We ran HSE06+D3(BJ) on As3Ga7PSb3 [No. 1] and found that its calculated band gap is 0.85 eV.